[PET-MAD-S 1.6 (machine-learned potential)] K2Pb2PSb (P3m1): lowest Γ-point phonon frequency excluding acoustic modes (imaginary reported as negative) = 35.26 cm^-1
[PET-OMat-S+D3(BJ) (machine-learned potential)] Na2HCl (R-3m), +0.5% biaxial strain in the (10-10) plane: lowest Γ-point phonon frequency excluding acoustic modes (imaginary reported as negative) = 134.9 cm^-1
[MACE-MPA-0 (machine-learned potential)] K2BiNbO6 (Fm-3m): lowest Γ-point phonon frequency excluding acoustic modes (imaginary reported as negative) = 86.14 cm^-1
[DFT-PBE] Ga2InN3 (P-3m1): lowest Γ-point phonon frequency excluding acoustic modes (imaginary reported as negative) = -48.11 cm^-1
[PET-OMat-S (machine-learned potential)] MgFeF4 (Cmmm): lowest Γ-point phonon frequency excluding acoustic modes (imaginary reported as negative) = 63.08 cm^-1
[PET-OMat-S (machine-learned potential)] MnFeCo2 (Cmm2): lowest Γ-point phonon frequency excluding acoustic modes (imaginary reported as negative) = 27.91 cm^-1
[PBE+D3(BJ)] HfSSe (P3m1), -4.5% uniaxial strain along [0001], other dimensions held: lowest Γ-point phonon frequency excluding acoustic modes (imaginary reported as negative) = 115.5 cm^-1
[PET-OMat-S (machine-learned potential)] SrZrGa2Pb2 (Amm2): lowest Γ-point phonon frequency excluding acoustic modes (imaginary reported as negative) = 37.49 cm^-1
[PET-OMat-S (machine-learned potential)] HfTi2VN4 (P2/m): lowest Γ-point phonon frequency excluding acoustic modes (imaginary reported as negative) = -65.22 cm^-1
[rev-vdW-DF2] Ca3SeTe2 (P-6m2): lowest Γ-point phonon frequency excluding acoustic modes (imaginary reported as negative) = 59.08 cm^-1
[DFT-r2SCAN] CdZnSSe (Pmm2): lowest Γ-point phonon frequency excluding acoustic modes (imaginary reported as negative) = 61.86 cm^-1, average high-frequency dielectric constant = 6.006, directionally averaged long-wavelength refractive index = 2.451
[DFT-PBEsol] LiPtAgGa (F-43m): lowest Γ-point phonon frequency excluding acoustic modes (imaginary reported as negative) = 134.3 cm^-1
[PBEsol+D3(BJ)] α-lithium aluminate, +1% uniaxial strain along [0001]: lowest Γ-point phonon frequency excluding acoustic modes (imaginary reported as negative) = 283.1 cm^-1
[GFN1-xTB (tight binding)] GeSi7 (Pm), +4.5% shear strain between [010] and [100]: lowest Γ-point phonon frequency excluding acoustic modes (imaginary reported as negative) = 73.80 cm^-1
[rev-vdW-DF2] 1T-PtSe2 (P-3m1), +0.75% shear strain between [1-100] and [0001]: lowest Γ-point phonon frequency excluding acoustic modes (imaginary reported as negative) = 164.2 cm^-1
[PET-OMat-S (machine-learned potential)] WPtTe4 (P-3m1) (remark: doubtful: it relaxed to a cell whose proportions differ from the given one's by over 8%): lowest Γ-point phonon frequency excluding acoustic modes (imaginary reported as negative) = 11.08 cm^-1
[CHGNet 0.3.0 (machine-learned potential)] tricobalt tellurate (Co3TeO6) (R-3) (remark: doubtful: it relaxed to a cell whose proportions differ from the given one's by over 8%): lowest Γ-point phonon frequency excluding acoustic modes (imaginary reported as negative) = 72.77 cm^-1
[SevenNet-0 (machine-learned potential)] MoRhIr2 (P3m1): lowest Γ-point phonon frequency excluding acoustic modes (imaginary reported as negative) = 49.29 cm^-1
[PET-OMat-S (machine-learned potential)] tetragonal strontium magnesium molybdate, -2.4% uniaxial strain along [100]: lowest Γ-point phonon frequency excluding acoustic modes (imaginary reported as negative) = 41.43 cm^-1
[PET-OMat-S (machine-learned potential)] LaSc2FeO6 (R3): lowest Γ-point phonon frequency excluding acoustic modes (imaginary reported as negative) = 105.7 cm^-1
[PET-OMAD-S (machine-learned potential)] HgSiCSe, sheet, +1.5% biaxial strain in its plane: lowest Γ-point phonon frequency excluding acoustic modes (imaginary reported as negative) = 63.49 cm^-1
[DFT-PBEsol] CuPt-ordered InAlP2 (R3m): lowest Γ-point phonon frequency excluding acoustic modes (imaginary reported as negative) = 74.88 cm^-1, average high-frequency dielectric constant = 9.495
[LAK] molybdenum disulfide (MoS2), two-dimensional crystal, +2% biaxial strain in its plane: lowest Γ-point phonon frequency excluding acoustic modes (imaginary reported as negative) = 273.1 cm^-1
[revPBE] fluorite CdF2 (Fm-3m): lowest Γ-point phonon frequency excluding acoustic modes (imaginary reported as negative) = 175.5 cm^-1
[DFT-PBEsol] CrMoN2 (P4/mmm): lowest Γ-point phonon frequency excluding acoustic modes (imaginary reported as negative) = -236.5 cm^-1
[PET-MAD-S 1.6 (machine-learned potential)] TaAsCl, two-dimensional crystal, +1.6% uniaxial strain along a shortest lattice vector: lowest Γ-point phonon frequency excluding acoustic modes (imaginary reported as negative) = 131.4 cm^-1
[PET-MAD-S 1.6+D3(BJ) (machine-learned potential)] Ga4Se3S (P-6m2): lowest Γ-point phonon frequency excluding acoustic modes (imaginary reported as negative) = 13.76 cm^-1
[SevenNet-0 (machine-learned potential)] hcp iron (P6_3/mmc), +1.5% biaxial strain in the (10-10) plane: lowest Γ-point phonon frequency excluding acoustic modes (imaginary reported as negative) = 119.8 cm^-1
[PET-OMat-S (machine-learned potential)] WC-type niobium nitride (P-6m2), -0.8% biaxial strain in the (10-10) plane: lowest Γ-point phonon frequency excluding acoustic modes (imaginary reported as negative) = 526.7 cm^-1
[PET-MAD-S 1.6 (machine-learned potential)] ZrHfSi2 (P2_1/m): lowest Γ-point phonon frequency excluding acoustic modes (imaginary reported as negative) = 112.7 cm^-1
[SevenNet-0+D3(BJ) (machine-learned potential)] ScInO3 (C2/m): lowest Γ-point phonon frequency excluding acoustic modes (imaginary reported as negative) = 50.24 cm^-1
[PET-MAD-S 1.6+D3(BJ) (machine-learned potential)] CdTeMoO6 (P-42_1m), -1% biaxial strain in the (001) plane: lowest Γ-point phonon frequency excluding acoustic modes (imaginary reported as negative) = 40.30 cm^-1